Computed values

surface reaction RuOF2_ads → RuOF_ads + F_ads on single-crystal Ru(0001) by harmonic transition-state theory on optB88-vdW//rev-vdW-DF2 (remark: the same calculation in rev-vdW-DF2 missed its lab check on barriers) => log10(kf/s⁻¹) at 200 °C 11.0, log10(kf/s⁻¹) at 300 °C 11.4, log10(kf/s⁻¹) at 400 °C 11.6, log10 kb (s⁻¹ per site, unit coverages) at 300 °C 9.0, log10 of the reactive sticking coefficient at 300 °C 0.0